Simulation summary

crystal & symmetry & system & theory & remark & result \\
\hline
TaI$_5$* → TaI$_4$* + I* on Ta-precovered, Si-terminated TaSi$_2$(10$\bar{1}$2) (17.7 Ta/nm²) & - & 1.53 nm² cell & RPBE//rev-vdW-DF2 & the layer has a lower arrangement that the search missed; the surface itself rearranges; only an estimate, as no saddle converged; a reactant or product has no intact minimum & transition-state level on the energy profile, with the gas-phase reactant as zero -6.01 eV \\
uncharged aqueous species [Ni(C$_5$H$_7$O$_2$)$_2$(H$_2$O)$_2$] & - & octahedral, triplet, ligand bound by 4 carbonyl O; ligand, in any protonation state: acetylacetonate & B3LYP-D4/C-PCM with 12 explicit outer waters & - & mean d(Ni–O_CO) 2.047 Å; average Ni–OH₂ bond length 2.129 Å; number of hydrogen bonds accepted from the solute by outer-shell water molecules 4; number of hydrogen bonds accepted from outer-sphere water molecules 7 \\
reaction Ir(MeCp)(chd)* → Ir(cyclo[CH2CHCHCHCHCH])(MeCp)* + H* on Ir(211) precovered with 1.6 (MeCp) per nm² & - & 1.82 nm² cell, chd: 1,3-cyclohexadiene & RPBE//rev-vdW-DF2 & the clean surface's value is doubtful; it binds differently on the clean surface & ΔΔE_TS (covered − clean, each vs. gas phase) 3.23 eV \\
non-crystalline InGaZnO$_4$ formed by cooling at 3 kelvin per picosecond & - & Zn atom (bonded to 4 O; 2.72 Å from the defect) at an O vacancy with one H 3.7 Å away (charge -1; as H on metal; the missing O was bonded to 1 In, 1 Ga and 2 Zn; the metals nearest to the vacant site are Ga at 1.2 Å, Ga at 1.7 Å, Ga at 2.8 Å, Zn at 3.0 Å and In at 3.3 Å) & HSE06 on r2SCAN geometries & such values missed their lab check; a learned potential made the glass; it may ionize in a larger cell; metals trap two of the electrons, and in HSE06 such forms are almost never as stable as charge +1; the sign means little, as η is near 1 & zinc-67 quadrupolar coupling C_Q 20.1 MHz \\
thermal ALD of MoSi2 on Si-terminated hexagonal MoSi2(10-11) from Mo(PF3)6, then Si2H6 & - & doses: 10 Pa for 2 s then 100 Pa for 10 s, with 5 s purges & a mean-field microkinetic model on r2SCAN+rVV10//rev-vdW-DF2 (worse than guessing on published processes) & this model missed its lab check; no growth of MoSi2; that may be false, as this functional puts deposition too far uphill & net growth per cycle of molybdenum at a deposition temperature of 100 °C 0.00 atoms/nm²; net growth per cycle of silicon at a deposition temperature of 100 °C 0.00 atoms/nm²; net growth per cycle of molybdenum at a deposition temperature of 200 °C 0.00 atoms/nm²; net growth per cycle of silicon at a deposition temperature of 200 °C 0.00 atoms/nm²; net growth per cycle of molybdenum at a deposition temperature of 300 °C 0.00 atoms/nm²; net growth per cycle of silicon at a deposition temperature of 300 °C 0.00 atoms/nm² \\
uncovered (0001) face of ruthenium & - & C atom (bonded to O and Cr, and to 3 Ru of the surface; one of 3 alike) of intact adsorbed Cr(CO)6, coverage 0.99 per nm² & r2SCAN ΔSCF on r2SCAN+rVV10 geometries & its lab check passed, but had no case like this; at best metastable, as a reacted form is lower & E$_B$(C 1s) (E$_F$ = 0, calibrated to one experimental line) 285.22 eV \\
intermetallic RuAl & #221 & Mn_Al–Mn_Al defect pair, CsCl type structure, 108-site supercell, 4.23 Å apart, on lattice sites 4.22 Å apart, sharing 2 host neighbours, antiparallel moments & r2SCAN & - & μ(Mn) 3.10 μ_B \\
the reaction CH3NH* → CH2NH* + H* on Al/Cu-terminated η2-CuAl(001) (axes b < c < a) & - & - & harmonic transition-state theory on RPBE//rev-vdW-DF2 & the saddle is mainly another motion than the bond's breaking & 200 °C forward rate constant, log10(k/s⁻¹) 0.8; 300 °C forward rate constant, log10(k/s⁻¹) 3.0; 400 °C forward rate constant, log10(k/s⁻¹) 4.5; log10 of the reverse rate coefficient in s⁻¹ per surface site at 300 °C, for unit coverages of the reacting species 6.3 \\
the reaction AlCl3* → AlCl2* + Cl* on Co(0001) & - & - & r2SCAN+rVV10//rev-vdW-DF2 & the same calculation in rev-vdW-DF2 missed its lab check; it probably has a faster way to split; an earlier saddle may be higher; a reactant or product has no intact minimum & transition-state level on the energy profile, with the gas-phase reactant as zero -2.01 eV \\
gallium phosphide GaP & - & vacancy–Mg complex (VP–MgGa), charge -3, spin 1/2, about Cs symmetry & DD-PBE0 on HSE06 geometries & - & total spin-up minus spin-down population of the Ga atoms 0.54 electrons; total spin-up minus spin-down population of the Mg atoms 0.07 electrons; total spin-up minus spin-down population of the P atoms 0.40 electrons \\
amorphous gallium zinc oxide with an atomic Ga:Zn ratio of 1:2 & - & Ga atom (neighbours O at 1.86, 1.89, 2.07 and 2.10 Å; H at 1.67 Å; nearest metal Zn at 2.83 Å; 1.67 Å from the defect) at an O vacancy holding one H (charge +1; as H on metal; the missing O was bonded to 1 Ga and 3 Zn; nearest metals Ga at 1.9 Å, Zn at 2.0 Å, Zn at 2.5 Å, Zn at 2.6 Å and Zn at 3.5 Å) & HSE06 ΔSCF on r2SCAN geometries & not checked against measurements; a learned potential made the glass; without the cell's charged background, about 0.2 eV higher per unit of positive charge & gallium 2p core-level binding energy minus its mean value in the film without defects 0.28 eV \\
layered perovskite Sr$_4$Ti$_3$O$_{10}$ (Ruddlesden-Popper type) with Ba occupying 2 of the Sr sites in every 2 formula units & - & lowest arrangement found, stress-free, space group Cm, the ideal Ruddlesden-Popper cell's axes a ≤ b & r2SCAN+rVV10 & not checked against measurements; functionals disagree on whether it's polar; the cell is polar, so this may be a frozen ferroelectric's response; includes local shifts around the defects & ionic polarisation (point-charge model, formal valences) 2.4 μC cm⁻² \\
gas-phase ion-pair formation e⁻ + CrCp(CO)(NO) → CrCp(NO)⁻ + CO⁺ + e⁻ & - & - & B2GP-PLYP-D3(BJ)//ωB97X-D3(BJ) & not checked against measurements & thermochemical threshold at 0 K 13.75 eV \\
niobium silicide NbSi$_2$ & #180 & $\mathrm{Cu_{i}}$ diffusion & r2SCAN & - & transition-state copper magnetic moment 0 μ_B; defect relaxation volume in the saddle-point configuration 15.6 Å^3; minimum Cu-Si distance at the transition state 2.11 Å; minimum Cu-Nb distance at the transition state 2.50 Å \\
reaction H2* → 2 H* on Al/Rh-terminated RhAl(110) precovered with 15.8 Al per nm² & - & 1.01 nm² cell & harmonic transition-state theory on r2SCAN+rVV10//rev-vdW-DF2 & the same calculation in rev-vdW-DF2 missed its lab check on clean surfaces' barriers; the surface itself rearranges & 200 °C forward rate constant, log10(k/s⁻¹) 0.6; 300 °C forward rate constant, log10(k/s⁻¹) 2.1; 400 °C forward rate constant, log10(k/s⁻¹) 3.2; log10 of the reverse rate coefficient in s⁻¹ per surface site at 300 °C, for unit coverages of the reacting species 5.3; log10 of the reactive sticking coefficient at 300 °C -9.4 \\
gaseous TaMeCl & - & name: chloro(methyl)tantalum & binary-encounter-Bethe (BEB) theory on G0W0 levels//ωB97X-D3(BJ) & not checked against measurements; a ground state's spin is unsure & total ionisation cross section σ$_{ion}$ for 50 eV electrons 13.0 Å²; total ionisation cross section σ$_{ion}$ for 70 eV electrons 13.2 Å²; total ionisation cross section σ$_{ion}$ for 100 eV electrons 12.4 Å²; total ionisation cross section σ$_{ion}$ for 200 eV electrons 9.49 Å²; total ionisation cross section σ$_{ion}$ for 500 eV electrons 5.41 Å²; total ionisation cross section σ$_{ion}$ for 1000 eV electrons 3.24 Å² \\